WP (P63/mmc), at 10 GPa
functional: WC
remark: doubtful: it includes the strain energy of another functional's geometry
H − H(WC-type): 65.25 meV/atom